Computed values

r²SCAN+rVV10 run on La2Si2O7 with an amorphous structure, reaction La-O + H2O → La-OH + H-O of one molecule with one La-O bond, at one 2.64 Å bond picked as typical, with the attacked La bonded to 8 O, and the leaving O to 1 Si and 3 La at angles of 94°, 98° and 113° to the bond, in the product (remark: a learned potential made the glass; other bonds change too; the attacked bond doesn't fully break) finished: distance from the attacked La to the leaving O = 2.78 Å, distance from the attacked La to the molecule's O = 2.41 Å, distance from the molecule's O to the transferred H = 3.69 Å, distance from the leaving O to the transferred H = 1.05 Å
r²SCAN+rVV10 run on LaAlO3 with an amorphous structure, reaction La-O + H2O → La-OH + H-O of one molecule with one La-O bond, at one 2.5 Å bond picked as typical, with the attacked La bonded to 8 O, and the leaving O to 1 Al and 3 La at angles of 92°, 98° and 104° to the bond, with the molecule beside it, before it reacts (remark: a learned potential made the glass; other bonds change too) finished: distance from the attacked La to the leaving O = 2.49 Å, distance from the attacked La to the molecule's O = 3.67 Å, distance from the molecule's O to the transferred H = 1.01 Å, distance from the leaving O to the transferred H = 2.89 Å